Calculations on a neutral Se vacancy (site 7 of 9) in Ti2Sn3SSe9 (space group P1) (relative to the pure elements, supercell of 30 atoms) with HSE06+D3(BJ) (remark: doubtful: it includes the strain energy of another functional's geometry) yield a ΔEf of 0.98 eV.
Calculations on a neutral Nb-on-I antisite in NbVI6 (space group P-31m) (relative to the pure elements, supercell of 24 atoms) with r2SCAN+rVV10 yield a ΔEf of 4.07 eV.
With DFT (PBEsol), we obtain for a neutral Ti-on-Nb antisite in TiNbMo6 (space group Amm2) (relative to the pure elements, supercell of 32 atoms) a ΔEf of -0.11 eV.
Calculations on a neutral Si-on-Au antisite in YAuSi (space group P-6m2) (36-atom cell, from the pure elements) with MS1 (remark: doubtful: it includes the strain energy of another functional's geometry) yield a ΔEf of 0.95 eV.
With DFT (PBEsol), we obtain for a neutral Zn-on-Pt antisite in Y2PtZn5 (space group P21/m) (32-atom cell, from the pure elements) a ΔEf of 1.33 eV.
Calculations on a neutral N interstitial in Co2NiAl3 (space group P4/mmm) (relative to the pure elements, supercell of 24 atoms) with DFT-LDA (remark: doubtful: it includes the strain energy of another functional's geometry) yield a ΔEf of 0.62 eV.
Calculations on the neutral Al self-interstitial in Ti3AlC (space group Cmcm) (relative to the pure elements, supercell of 30 atoms) with DFT-LDA (remark: doubtful: it includes the strain energy of another functional's geometry) yield a ΔEf of 2.08 eV.
Calculations on a neutral F vacancy (5-fold site) in hexagonal Rb2GeF6 (space group P6_3mc) (relative to the pure elements, supercell of 36 atoms) with r2SCAN meta-GGA yield a ΔEf of 5.38 eV.
With r2SCAN+rVV10, we obtain for a neutral Cs vacancy in cubic perovskite CsFeF3 (relative to the pure elements, supercell of 35 atoms) (remark: doubtful: it includes the strain energy of another functional's geometry) a ΔEf of 2.77 eV.
Calculations on a neutral Nb-on-Cu antisite in Nb2MoCu (space group P4/mmm) (relative to the pure elements, supercell of 32 atoms) with DFT (PBEsol) yield a ΔEf of 0.31 eV.
Calculations on a neutral Ba vacancy in Ba2Pd6BSb (space group C2/m) (relative to the pure elements, supercell of 30 atoms) with MACE-MPA-0 (machine-learned potential) yield a ΔEf of 3.10 eV.
With DFT (PBEsol), we obtain for a neutral Cd vacancy (next to 3 S and 1 Te) in Cd2Hg3STe4 (space group Cm) (relative to the pure elements, supercell of 30 atoms) (remark: doubtful: it includes the strain energy of another functional's geometry) a ΔEf of 2.19 eV.
With WC, we obtain for a neutral Au vacancy in LaAuGa5 (space group P4/mmm) (relative to the pure elements, supercell of 28 atoms) (remark: doubtful: it includes the strain energy of another functional's geometry) a ΔEf of 1.40 eV.
Calculations on a neutral Ge vacancy (8-fold site) in Hf5Ge4 (space group P6_3/mcm) (36-atom simulation cell, Ge-rich chemical potentials) with MACE-MPA-0 (machine-learned potential) yield a ΔEf of 0.67 eV.
Calculations on a neutral S-on-Mo antisite (site 1 of 2) in WMo2SnS8 (space group P3m1) (36-atom cell, from the pure elements) with r2SCAN+rVV10 yield a ΔEf of 5.57 eV.
Calculations on a neutral Pt vacancy (site 3 of 4) in Pt9ZnSn2 (space group P4/mmm) (relative to the pure elements, supercell of 24 atoms) with PET-MAD-S 1.6 (machine-learned potential) yield a ΔEf of 0.88 eV.
Calculations on a neutral Mo-on-Se antisite (site 4 of 4) in NbWMo2Se8 (space group Imm2) (relative to the pure elements, supercell of 24 atoms) with r2SCAN+rVV10 yield a ΔEf of 3.84 eV.
With r2SCAN meta-GGA, we obtain for a neutral Bi vacancy (12-fold site) in La7Bi3N2 (space group I4/mmm) (relative to the pure elements, supercell of 24 atoms) a ΔEf of 4.24 eV.
With r2SCAN meta-GGA, we obtain for a neutral Hf vacancy in Hf2Pt2InBi (space group I-42d) (24-atom cell, from the pure elements) a ΔEf of 3.61 eV.
Calculations on a neutral O vacancy (site 1 of 5) in Zr2O (space group P312) (36-atom simulation cell, Zr-rich chemical potentials) with r2SCAN meta-GGA yield a ΔEf of -0.36 eV.
Calculations on a neutral Y-on-Al antisite in YPd2Al (space group P6_3/mmc) (relative to the pure elements, supercell of 32 atoms) with PET-MAD-S 1.6 (machine-learned potential) yield a ΔEf of 0.88 eV.
With rev-vdW-DF2, we obtain for a neutral Ca-on-Pt antisite in Ca3Pt2Ga9 (space group C2/m) (relative to the pure elements, supercell of 28 atoms) (remark: doubtful: it includes the strain energy of another functional's geometry) a ΔEf of 1.67 eV.
With MACE-MPA-0 (machine-learned potential), we obtain for a neutral O vacancy (site 4 of 7) in Cd3Zn4O7 (space group Cm) (28-atom cell, from the pure elements) a ΔEf of 3.27 eV.
With DFT (PBEsol), we obtain for a neutral C-on-N antisite in Hf2Ta2C3N (space group Pmmm) (relative to the pure elements, supercell of 32 atoms) a ΔEf of 1.36 eV.
With r2SCAN meta-GGA, we obtain for a neutral Ni vacancy (next to 2 Cr and 10 Ni) in CrNi7 (space group Fm-3m) (32-atom simulation cell, Ni-rich chemical potentials) (remark: doubtful) a ΔEf of 1.75 eV.
With HSE06 hybrid DFT, we obtain for a neutral Se vacancy (site 4 of 7) in NbW3Se7Te (space group P3m1) (relative to the pure elements, supercell of 48 atoms) (remark: doubtful: it includes the strain energy of another functional's geometry) a ΔEf of 2.13 eV.
Calculations on a neutral Mg vacancy (site 1 of 3) in Mg7Sb (space group P-6m2) (48-atom simulation cell, Mg-rich chemical potentials) with DFT-LDA (remark: doubtful: it includes the strain energy of another functional's geometry) yield a ΔEf of 0.87 eV.
With MACE-MPA-0 (machine-learned potential), we obtain for a neutral N vacancy (next to 6 Hf) in ScIn2Hf4N7 (space group C2/m) (28-atom cell, from the pure elements) a ΔEf of 3.73 eV.
Calculations on a neutral Cd vacancy (site 2 of 2) in Cd2SnGeAs4 (space group I-4) (relative to the pure elements, supercell of 32 atoms) with r2SCAN meta-GGA (remark: doubtful) yield a ΔEf of 2.32 eV.
With rVV10, we obtain for the neutral Sc self-interstitial in Sc2Br2Cl (space group C2/m) (relative to the pure elements, supercell of 30 atoms) (remark: doubtful) a ΔEf of 0.92 eV.
With SevenNet-l3i5 (machine-learned potential), we obtain for a neutral Cd vacancy (next to 4 S) in MgCd2S2Te (space group P3m1) (relative to the pure elements, supercell of 24 atoms) a ΔEf of 2.37 eV.
Calculations on a neutral Au vacancy in AuInSn (space group P6_3mc) (relative to the pure elements, supercell of 24 atoms) with r2SCAN meta-GGA yield a ΔEf of 0.61 eV.